Within ωB97M-V//ωB97X-D3(BJ), the gas-phase dissociation SiH2(NMe3)⁺ → SiH(NMe3) + H⁺ (remark: not checked against measurements) is found to have a ΔE_diss(0 K) of 10.18 eV. the gas-phase reaction SiF3(StBu) → SiF3(SH) + Me2C=CH2 was studied in ωB97M-V//PBE0-D3(BJ) (remark: not checked against measurements), where its one-step enthalpy of the transition state relative to the reactants at 298 K equals 183.1 kJ mol⁻¹, its Gibbs activation energy of the one-step reaction at 298 K and 1 bar equals 177 kJ mol⁻¹, its Gibbs activation energy of the one-step reaction at 500 K and 1 bar equals 175 kJ mol⁻¹ and its Gibbs activation energy of the one-step reaction at 700 K and 1 bar equals 172 kJ mol⁻¹. the reaction HF + SiH(SiH3)3 → SiHF(SiH3)2 + SiH4 in aqueous solution (undissociated molecules at 1 mol/L in pure water, no explicit solvent) was studied in ωB97M-V/C-PCM//B3LYP-D4 (remark: checked against only a few measurements), where its free-energy change ΔG from reactants to products at 25 °C equals -93.7 kJ mol⁻¹. adsorbed TiI4 on Si–Ti-terminated C54-TiSi2(131) (lattice constants ordered a < b < c) was studied in rev-vdW-DF2 (remark: this method missed its lab check on binding energies; some starts fell apart, so it may be short-lived), where its harmonic ΔG_ads at 200 °C, 10 Pa equals -2.63 eV, its harmonic ΔG_ads at 300 °C, 10 Pa equals -2.35 eV and its harmonic ΔG_ads at 400 °C, 10 Pa equals -2.07 eV. the second transition state for Al–N bond cleavage in Al(OH)2(H2O)-NHAl(OH)2(H2O) (AlN cluster model) by HCl in aqueous solution (3 further explicit waters, etchant at 1 mol/L, its parts already together, a path on which the metal first binds the new group; at this point: Al-N breaks) was studied in ωB97M-V/SMD//B3LYP-D4, where its Wiberg bond order between the central Al and the leaving N equals 0.12, its partial charge on the central Al from IAO population analysis equals 1.36 e and its leaving N atom charge (IAO) equals -1.06 e. Within r²SCAN+rVV10, the reaction Ru(EtCp)2 → C14H17Ru* + H* (by C-H scission; Ru(EtCp)2 = bis(ethylcyclopentadienyl)ruthenium) at a full inhibitor layer of pyrrole (bound by pyrrole → C4H4N* + ½ H2; 4.0 per nm²), less one molecule per cell, on clean Cu(111) (1.48 nm² cell) is found to have a partial charge of the reacting Cu atom at the transition state from Bader analysis of 0.19 e, a partial charge of the reacting C atom at the transition state from Bader analysis of -0.32 e and a partial charge of the reacting H atom at the transition state from Bader analysis of -0.08 e. The complex formed by a Cl dopant on a C site and a F interstitial defect (Cl_{C}–F_{i}) in 4H-carborundum (4H polytype, charge +2, on the C site with 4 Si at 1.89 Å) was studied in r2SCAN, where its q_Bader(Si) averaged over 2 atoms 1.9 Å from the defect center equals 2.74 e, its Bader charge of one C atom 2.7 Å from the defect center equals -2.70 e, its q_Bader(C) averaged over 3 atoms 2.8 Å from the defect center equals -2.69 e, its q_Bader(Si) averaged over 2 atoms 2.8 Å from the defect center equals 2.73 e, its Bader charge of one Si atom 2.9 Å from the defect center equals 2.74 e and its Bader charge of one Si atom 3.0 Å from the defect center equals 2.74 e. an isolated neutral Ti–W atom pair (lowest electronic state found, the interaction energy over the bare nuclei's repulsion) was studied in scalar-relativistic r²SCAN (remark: not checked against measurements), where its V(r)/[Z₁Z₂e²/(4πε₀r)] at a separation of 0.3 Å equals 0.117, its V(r)/[Z₁Z₂e²/(4πε₀r)] at a separation of 0.35 Å equals 0.0909, its V(r)/[Z₁Z₂e²/(4πε₀r)] at a separation of 0.4 Å equals 0.0709, its V(r)/[Z₁Z₂e²/(4πε₀r)] at a separation of 0.45 Å equals 0.0556, its V(r)/[Z₁Z₂e²/(4πε₀r)] at a separation of 0.5 Å equals 0.0442 and its V(r)/[Z₁Z₂e²/(4πε₀r)] at a separation of 0.6 Å equals 0.0289. Within rev-vdW-DF2 on r²SCAN+rVV10 geometries, the reaction B-C + NH3 → B-NH2 + H-C of one molecule with one B-C bond in amorphous SiBCN with 8 at.% H (Si28B24N54C8H10 model) (at one 1.55 Å bond picked as typical, with the attacked B bonded to 2 N and 1 C, and the leaving C to 2 B and 2 Si at angles of 99°, 111° and 118° to the bond) (remark: not checked against measurements; the glass is a bond-switching model; other bonds change too; this glass's gap and easiest reactions may be those of defects) is found to have an energy of the unreacted molecule adjacent to the bond vs. the isolated molecule and guest-free glass of -1.32 eV. An ordered monolayer of the thiol C6H5F9S (R-SH → RS* + H*, R = 1H,1H,2H,2H-perfluorohexyl, H* on a surface anion) on (-111) face of bare monoclinic HfO2 (3.44 molecules per nm², 3 per cell) was studied in optB88-vdW on rev-vdW-DF2 geometries (remark: this kind of calculation missed its lab check; such changes were mostly too negative; protons moved, so the layer isn't quite the equation's product), where its coating-induced vacuum level shift without band bending equals 0.16 eV. The (111) face of ruthenium monoaluminide in Pm-3m (15.5 Å slab, relaxed in the 1×1 cell, cut between atomic planes 0.86 Å apart, with Ru outermost on one side and Al on the other) was studied in r2SCAN (remark: r2SCAN probably overstates the clean faces' magnetism), where its work function φ (on the side cut with Ru outermost) equals 4.37 eV and its work function φ (on the side cut with Al outermost) equals 4.52 eV. Within harmonic transition-state theory on r²SCAN+rVV10//rev-vdW-DF2, the dissociation of adsorbed SiCl2(CH3)2 into adsorbed SiCl(CH3)2 and Cl on W(110) (remark: the same calculation in rev-vdW-DF2 missed its lab check on barriers) is found to have a log10(k1/s⁻¹), forward step, T = 200 °C of 7.8, a log10(k1/s⁻¹), forward step, T = 300 °C of 8.6, a log10(k1/s⁻¹), forward step, T = 400 °C of 9.2, a lg(k_rev/s⁻¹) at 300 °C, site-normalised, unit coverages of -9.3 and a log10 of the reactive sticking coefficient at 300 °C of -0.8. Rh(cod)Cp adsorbed on Rh(111) precovered with 5.1 O per nm² (1.57 nm² cell, cod: 1,5-cyclooctadiene) was studied in RPBE//rev-vdW-DF2 (remark: the same calculation in rev-vdW-DF2 missed its lab check on clean surfaces), where its formation energy (against Rh(cod)Cp(g)) equals 0.35 eV and its change in adsorption energy relative to the clean surface (positive = weaker binding) equals 0.16 eV. An O atom (bonded to 1 Ga and 3 Zn; 2.77 Å from the defect) at interstitial H (charge +1; as a hydroxyl; nearest metals Zn at 2.2 Å, Zn at 2.4 Å, Zn at 2.5 Å, Ga at 2.7 Å and Zn at 2.9 Å) in gallium zinc oxide (amorphous, 2 Ga per 1 Zn) was studied in r2SCAN (remark: not checked against measurements; a learned potential made the glass; without the cell's charged background, about 0.2 eV higher per unit of positive charge; with the core hole its sign may differ), where its initial-state ΔBE(O 1s) vs. the O mean in the defect-free film equals 0.14 eV and its defect-induced initial-state shift in the O 1s binding energy of the same atom equals 0.43 eV. the elementary step CCHCHCHC* + * → CHCHC* + CHC* on Al-terminated Al3Ti(110) was studied in rev-vdW-DF2, where its TS bond distance of the cleaving C–C bond equals 2.16 Å, its transition-state imaginary-mode wavenumber with immobile slab atoms, sign dropped equals 327 1/cm, its net Bader charge of the adsorbate at the transition state equals -4.59 e and its zero-point vibrational energy correction to the forward reaction barrier equals -0.10 eV. An O atom (bonded to 2 Ga and 1 Zn; 2.42 Å from the defect) at an O vacancy (charge 0; the missing O was bonded to 1 Ga and 2 Zn; nearest metals Ga at 1.4 Å, Zn at 1.8 Å, Ga at 2.9 Å, Zn at 3.1 Å and Ga at 3.8 Å) in low-density a-InGaZnO4 model with ρ = 5.53 g·cm⁻³ was studied in r2SCAN (remark: such values missed their lab check; a learned potential made the glass), where its ¹⁷O quadrupolar coupling constant C_Q equals 4.13 MHz and its EFG asymmetry parameter η equals 0.81.